First-principles data

SiO2(101) (α-cristobalite, single SiOH: 4.9 nm⁻²), surface O atom (bonded to Si, and to Si of the adsorbate; 0.1 Å above the adsorbate-free surface's top heavy atom) beside the adsorbed product of the step O-H* + SiHCl3 → O-SiHCl2* + HCl, 0.61 nm⁻² coverage / r²SCAN+rVV10 (remark: the product may have lower forms) / bond length O-Si 1.63 Å / bond length O-Si (to the adsorbate) 1.60 Å
GaN (gallium nitride), Cl_i diffusion, path: the lowest for long-range travel within one plane, charge -1 / r2SCAN (remark: a rival form or path lies close; not checked against measurements) / migration volume (positive if pressure raises the barrier) 4.9 Å³ / slope of the migration barrier with tensile biaxial strain in the (001) plane -154 meV/% / slope of the migration barrier with tensile strain under uniaxial stress along [100] (minimum over orientations) -63 meV/% / slope of the migration barrier with tensile strain under uniaxial stress along [100] (maximum over orientations) -30 meV/%
amorphous Ga-Zn-O with Ga:Zn = 1:2, O atom (bonded to 1 Ga and 3 Zn; 2.91 Å from the defect) at an O vacancy (charge 0; the missing O was bonded to 2 Ga and 1 Zn; nearest metals Ga at 1.6 Å, Ga at 1.6 Å, Zn at 2.9 Å, Zn at 3.4 Å and Zn at 3.4 Å) / HSE06 on r²SCAN geometries (remark: such values missed their lab check; a learned potential made the glass; includes a lasting rearrangement of the glass) / quadrupole coupling C_Q of ¹⁷O -2.28 MHz
tetragonal (P42/nmc) ZrO2 with Gd on 6.25% of the cation sites, Ge on 3.12% of the cation sites and compensating vacancies on 1.56% of the O sites, stress-free, one quasi-random Zr29Gd2GeO63 cell / PBEsol (remark: not checked against measurements) / mean optical permittivity 5.47
an isolated pair of neutral Si and Cs atoms, lowest electronic state found, the interaction energy over the bare nuclei's repulsion / scalar-relativistic r²SCAN (remark: not checked against measurements) / screening function (2 Å apart) 0.000588 / screening function (2.2 Å apart) 0.000221 / screening function (2.4 Å apart) 1.04e-05 / screening function (2.6 Å apart) -0.000226 / screening function (2.8 Å apart) -0.000390
reaction SiFCl2Br⁺(g) → SiCl2Br⁺(g) + F(g) / ωB97M-V//ωB97X-D3(BJ) (remark: not checked against measurements) / dissociation energy at 0 K 3.23 eV
alpha-germanium telluride, interstitial As atom (As_i), at the chemical-potential limit giving the lowest formation energy, Δμ(As) = -0.05 eV (elemental reference) / r²SCAN+rVV10 with HSE06 band edges (remark: a lower state may be missing; the defect may not keep this charge in a larger cell; not checked against measurements) / formation energy with Fermi level at valence band top (charge +2) 2.46 eV / formation energy with Fermi level at valence band top (charge -2) 3.43 eV / formation energy with Fermi level at valence band top (charge -3) 4.40 eV / formation energy with Fermi level at valence band top (charge -4) 5.24 eV / formation energy with Fermi level at valence band top (charge -5) 6.19 eV
H_i point defect near the interface of a-Al2O3 on a-In3GaZn2O8, 3.3 Å inside a-In3GaZn2O8 from interface 2, coordinated by 1 O (q = +1) or by 1 In and 1 Zn (q = -1) / TASK (remark: one site in one model; the glass itself may hold the carrier; the same calculation in HSE06 missed its lab check) / transition level above valence band of amorphous In3GaZn2O8 (+1/-1) 1.99 eV
amorphous Ga-Zn-O with Ga:Zn = 2:1, O atom (neighbours Zn at 1.86 Å (which has 3 O), Zn at 1.90 Å (4 O), Zn at 1.91 Å (4 O); 2.55 Å from the defect) at interstitial H (charge 0; as H on metal; nearest metals Zn at 1.7 Å, Zn at 2.8 Å, Ga at 3.2 Å, Ga at 3.3 Å and Ga at 3.4 Å) / LAK on r²SCAN geometries (remark: a learned potential made the glass; this form is never the stable one in HSE06) / isotropic ¹⁷O hyperfine coupling -41.0 MHz / principal ¹⁷O hyperfine value (smallest in size) -7.0 MHz / principal ¹⁷O hyperfine value (middle in size) -7.0 MHz / principal ¹⁷O hyperfine value (largest in size) -109 MHz
the gas-phase dissociation PO2Br⁺ → POBr + O⁺ / ωB97M-V//ωB97X-D3(BJ) (remark: not checked against measurements) / dissociation energy at 0 K 6.84 eV
gas-phase dissociation Si(vinyl)F3⁺ → SiF3 + C2H3⁺ / ωB97M-V//ωB97X-D3(BJ) (remark: not checked against measurements) / dissociation energy at 0 K 2.59 eV
adsorbed Ti atom on Si/Ti-terminated TiSi(001) (FeB type), bulk-terminated, minimum-surface-energy termination / PBEsol + transition-state theory with r²SCAN vibrations (remark: the same calculation in r2SCAN missed its lab check on pure metals' adatoms; its lowest form is Ti on Si's site plus Si adatom; a lower path may exist; uses lower magnetic states in which it wasn't relaxed; this ideal face wouldn't be stable in equilibrium) / log10 of the defect's own diffusion coefficient in cm²/s at 300 °C (across [010]) -20.6 / log10 of the surface mass-transport diffusivity δD in cm³/s at 100 °C (across [010], stoichiometric crystal) -59.4 / log10 of the surface mass-transport diffusivity δD in cm³/s at 300 °C (across [010], stoichiometric crystal) -41.7 / log10 of the surface mass-transport diffusivity δD in cm³/s at 400 °C (across [010], stoichiometric crystal) -36.8
reaction CuF(OH)(g) + e⁻ → Cu(OH)⁻(g) + F(g) / ωB97M-V//ωB97X-D3(BJ) (remark: not checked against measurements; the double hybrid and the other functionals disagree) / thermochemical threshold energy at 0 K 2.97 eV
tetragonal (P4mm) BaTiO3(001) sandwiched between short-circuited Al(001) electrodes, 16 cation planes thick, ending in TiO2 below and BaO above, fcc Al strained to fit the film, abrupt single-domain model, polarized toward the top interface, polarity named as it started, planes counted from the interface that the polarization points away from / r²SCAN+rVV10 (remark: not checked against measurements; the film lost most of its polarization as it relaxed; an electrode reconstructed) / mean cation Bader charge in cation plane 7 2.26 e / mean cation Bader charge in cation plane 8 1.55 e / mean cation Bader charge in cation plane 9 2.25 e / mean cation Bader charge in cation plane 10 1.55 e / mean cation Bader charge in cation plane 11 2.26 e / mean cation Bader charge in cation plane 12 1.56 e
Ta(NMe2)5 adsorbed on bare MgO(100), coverage 0.71 per nm², intact / r²SCAN+rVV10 / deformation energy of the surface 0.00 eV / deformation energy of the adsorbate 0.08 eV / interaction energy of the deformed adsorbate and surface -1.00 eV / nonlocal dispersion term of the adsorption energy -0.66 eV
Cu (copper), Ru–vacancy pair (VCu–RuCu), lowest-energy structure on the migration pathway / r2SCAN (remark: a rival form or path lies close; the same calculation in PBEsol missed its lab check) / lowest principal value of the elastic dipole (positive if it expands the crystal) -1.0 eV / middle principal value of the elastic dipole (positive if it expands the crystal) -1.0 eV / highest principal value of the elastic dipole (positive if it expands the crystal) -0.8 eV